Calculated properties

Ba₂MoO₆Sr in #12, (311̄) surface, top layer O, then O and O
functional: r²SCAN
specific surface energy: 0.8 J/m^2

OTi₆ in #162, (0001) surface, top layer a half layer of O, then 3 Ti
functional: r²SCAN
specific surface energy: 2.1 J/m^2

Ag₂NiO₂ in #12, (112̄) surface, top layer AgO, then Ni
functional: r²SCAN
specific surface energy: 0.8 J/m^2

Co₂La₄Sn₅ in #12, (101̄) surface, top layer Sn, then La
functional: r²SCAN
specific surface energy: 0.8 J/m^2

La₂O₆TiV in #14, (101̄) surface, top layer O, then O and O
functional: r²SCAN+U
specific surface energy: 1.4 J/m^2

NaMoSbO5 in P21/c, (120) surface, ending in O over O, Mo, Na, O, O and SbO
functional: r²SCAN
specific surface energy: 0.4 J/m^2

Sc₃Zn₅ in #139, (101) surface, top layer a half layer of Sc, then Zn and Sc
functional: r²SCAN
specific surface energy: 1.5 J/m^2

zinc-blende ZnS in F-43m, (110) surface, ending in ZnS over ZnS
functional: r²SCAN
specific surface energy: 0.6 J/m^2

ammonium heptafluoroprotactinate(V) in #14, (100) surface, top layer a half layer of H₂F₂, then H
functional: r²SCAN+rVV10
specific surface energy: 0.4 J/m^2

FeGe₂Sc₂ in #12, (100) surface, top layer Ge, then Sc and Ge
functional: r²SCAN
specific surface energy: 1.6 J/m^2

caustic soda in #11, (111̄) surface, top layer O, then NaH
functional: r²SCAN+rVV10
specific surface energy: 0.3 J/m^2

vanadium metal in #229, (211) surface, top layer V, then V
functional: r²SCAN
specific surface energy: 3.0 J/m^2
lab value: V (bcc, Im-3m): mean surface energy = 2.5 J/m²

AlSe₃Si in #162, (101̄3) surface, top layer Se, then Se, a half layer of Si, Se, Al, Se and Se
functional: r²SCAN+rVV10
specific surface energy: 0.3 J/m^2

La₂SSe₂ in #36, (010) surface, top layer Se, then La
functional: r²SCAN+rVV10
specific surface energy: 0.9 J/m^2

NaGaH4 in Cmcm, (100) surface, ending in H over NaGaH2
functional: r²SCAN
specific surface energy: 0.1 J/m^2

Pd₂Si₂Sr in #139, (101) surface, top layer a half layer of Sr, then Pd
functional: r²SCAN
specific surface energy: 1.1 J/m^2

LaPdSb₂ in #129, (100) surface, top layer LaPdSb₂, then LaPdSb₂
functional: r²SCAN+rVV10
specific surface energy: 1.0 J/m^2

N₂SeTe₂Y₄ in #12, (201̄) surface, top layer a half layer of Se, then YTe
functional: r²SCAN
specific surface energy: 0.6 J/m^2

gallium orthoarsenate in #20, (001) surface, top layer a half layer of Ga, then O
functional: r²SCAN
specific surface energy: 1.2 J/m^2

Ir₂NbSb₂Sc in #31, (010) surface, top layer ScSb, then Ir
functional: r²SCAN
specific surface energy: 1.6 J/m^2

Li2PdSb in F-43m, (110) surface, ending in Li2PdSb over Li2PdSb
functional: r²SCAN
specific surface energy: 0.8 J/m^2

D03 LaMg₃, (110) surface, top layer LaMg₃, then LaMg₃
functional: r²SCAN
specific surface energy: 0.9 J/m^2

Ru₃Sn₇ in #229, (111) surface, top layer Sn, then Ru₃Sn₃
functional: r²SCAN
specific surface energy: 1.0 J/m^2

orthorhombic platinum monosilicide, (011) surface, top layer Si, then Pt
functional: r²SCAN
specific surface energy: 1.2 J/m^2

C10H14N2O8P2Zn2 in P21/c, (20-1) surface, ending in H (out of C2H) over O (out of CH2O2), H (out of HNO), P (out of CP), HO (out of ZnCH3O), ZnCH2 (out of ZnCH3O), C (out of CP), NO (out of HNO), CH2O (out of CH2O2), C2H, 2 C (out of C2H) and CH2O2
functional: r²SCAN+rVV10
specific surface energy: 0.3 J/m^2

magnesium amidoborane monoammoniate in #14, (001) surface, top layer N (out of NH), then a half layer of H, H (out of NH) and HB
functional: r²SCAN+rVV10
specific surface energy: 0.5 J/m^2

Ba2Ag(PO4)2 in C2/m, (100) surface, ending in half a plane of Ag over O
functional: r²SCAN
specific surface energy: 0.6 J/m^2

Al₂Co₃Fe in #123, (100) surface, top layer a half layer of FeAl₂, then 3 Co
functional: r²SCAN
specific surface energy: 2.9 J/m^2

MnGe in P213, (110) surface, ending in Ge over MnGe
functional: r²SCAN
specific surface energy: 0.9 J/m^2

Bi-IV in Cmce, (101) surface, ending in Bi over Bi and Bi
functional: r²SCAN+rVV10
specific surface energy: 0.4 J/m^2
lab value: Bi (phase not stated): mean surface energy = 0.5 J/m² (513 K)

tetragonal SrTiO3 in I4/mcm, (101) surface, ending in half a plane of SrO3 over Ti, SrO3 and Ti
functional: r²SCAN
specific surface energy: 1.4 J/m^2

half-Heusler PdSbY in #216, (110) surface, top layer PdSbY, then PdSbY
functional: r²SCAN
specific surface energy: 1.2 J/m^2